Q: What does r2SCAN give for an intermetallic Mg3Pt17Ga4(001) slab (space group I4/mmm)?
A: The surface energy per unit area is 1.30 J/m^2.

Task: estimate the r²SCAN+rVV10 result for a CuMgSi3N5(100) slab (space group Cc) (remark: may be polar).
Answer: surface energy per unit area 2.29 J/m^2

Q: What does r2SCAN give for the (20-21) surface of HfTi2 (space group P6/mmm)?
A: The surface energy per unit area is 2.02 J/m^2.

Task: estimate the r²SCAN+D4 result for the (110) facet of UVO3(AsO4)(SeO4) (space group P-1) (remark: perhaps lowered by a distortion).
Answer: surface energy per unit area 0.24 J/m^2

Q: What does r2SCAN give for the (001) facet of barium gold oxide (BaAu2O2) (space group I41/amd)?
A: The surface energy per unit area is 0.68 J/m^2.

Q: What does r2SCAN give for the (001) facet of scandium zirconium nitride (Sc4ZrN5) (space group I4/m)?
A: The surface energy per unit area is 1.44 J/m^2.

Q: What does r2SCAN give for an Ag2ScAlHf2Se8(001) slab (space group P2221)?
A: The surface energy per unit area is 0.40 J/m^2.

Q: What does r²SCAN+rVV10 give for the (10-10) facet of barium scandium silicide (BaScSi3) (space group P6/mmm)?
A: The surface energy per unit area is 0.77 J/m^2.

Q: What does r2SCAN give for the (211) facet of magnesium zinc selenide (Mg3ZnSe4) (space group P-43m)?
A: The surface energy per unit area is 0.70 J/m^2.

Task: estimate the r2SCAN result for the (010) surface of ThFeGe2 (space group P21/m).
Answer: surface energy per unit area 0.98 J/m^2

Q: What does r²SCAN+rVV10 give for the (001) facet of cesium zirconium oxide (Cs2ZrO3) (space group Cmce)?
A: The surface energy per unit area is 0.35 J/m^2.

Task: estimate the r2SCAN result for the (151) surface of Ti3AlGeSi4 (space group Cmcm).
Answer: surface energy per unit area 1.68 J/m^2

Task: estimate the r²SCAN+rVV10 result for a Mg3Rh2Cu2CdSb4(001) slab (space group P-4m2).
Answer: surface energy per unit area 1.16 J/m^2

Q: What does r2SCAN give for the (103) surface of SrPd2As2 (space group P4/mmm)?
A: The surface energy per unit area is 0.68 J/m^2.

Q: What does r2SCAN give for the (210) facet of zirconium arsenide (Zr3As) (space group P42/n)?
A: The surface energy per unit area is 1.78 J/m^2.

Task: estimate the PBEsol result for the (21-34) surface of Sc15VRu8OsPt7 (space group R3m).
Answer: surface energy per unit area 2.15 J/m^2

Q: What does PBEsol give for the (11-20) facet of cobalt nickel gallium germanide (CoNiGa2Ge) (space group P3m1) (nonmagnetic calculation)?
A: The surface energy per unit area is 1.37 J/m^2.

Task: estimate the PBEsol result for the (101) facet of scandium tungsten carbide (ScWC) (space group Imma).
Answer: surface energy per unit area 2.56 J/m^2

Q: What does r2SCAN give for a CsCl-type RhIn(210) slab (space group Pm-3m)?
A: The surface energy per unit area is 1.44 J/m^2.

Task: estimate the r2SCAN result for the (0001) surface of Ho2ScHfB8 (space group P6/mmm).
Answer: surface energy per unit area 2.88 J/m^2

Task: estimate the r2SCAN result for an intermetallic MoCo2Zn(331) slab (space group Fm-3m).
Answer: surface energy per unit area 2.67 J/m^2

Q: What does r2SCAN give for a tetragonal β-Bi2O3(100) slab?
A: The surface energy per unit area is 0.39 J/m^2.

Task: estimate the r2SCAN result for a defect chalcopyrite CdAl2S4(101) slab (remark: may be polar).
Answer: surface energy per unit area 0.62 J/m^2

Q: What does r²SCAN+rVV10 give for the (01-15) surface of TeF6 (space group R-3)?
A: The surface energy per unit area is 0.12 J/m^2.

Task: estimate the r2SCAN result for a Ca7GeTe8F48(01-15) slab (space group R3m) (remark: perhaps lowered by a distortion).
Answer: surface energy per unit area 0.18 J/m^2

Task: estimate the PBEsol result for the (10-2) facet of zirconium nickel germanide (Zr4Ni3Ge) (space group Pm) (nonmagnetic calculation).
Answer: surface energy per unit area 1.92 J/m^2

Q: What does RPBE give for an eta2-CuAl(201) slab?
A: The surface energy per unit area is 1.20 J/m^2.

Task: estimate the r2SCAN result for an Y5Ge3C(11-22) slab (space group P63/mcm).
Answer: surface energy per unit area 1.16 J/m^2

Q: What does r2SCAN give for an intermetallic ScW2Mo(10-13) slab (space group P3m1)?
A: The surface energy per unit area is 2.63 J/m^2.

Task: estimate the r2SCAN result for the (112) facet of tungsten germanide (W5Ge3) (space group I4/mcm).
Answer: surface energy per unit area 1.59 J/m^2

Q: What does r2SCAN give for the (112) facet of manganese aluminum germanide (MnAl2Ge) (space group P4/nmm)?
A: The surface energy per unit area is 0.91 J/m^2.

Q: What does r2SCAN give for the (20-21) facet of lithium gallium nitride (Li3Ga2N3) (space group P63mc) (remark: may be polar)?
A: The surface energy per unit area is 1.22 J/m^2.